wurtzite AlN (space group No. 186), zinc–titanium complex (Zn_Al–Ti_Al), charge -1, spin 1/2, about Cs symmetry, nucleus: Al with 4 N at 1.84 to 1.90 Å, 3.12 Å from the atom with the most spin, mean of 2 alike / r2SCAN on HSE06 geometries (remark: the isotropic part lacks core polarization) / isotropic ²⁷Al hyperfine coupling a: 7.05 MHz / axial ²⁷Al hyperfine coupling b (A∥ = a + 2b): 0.88 MHz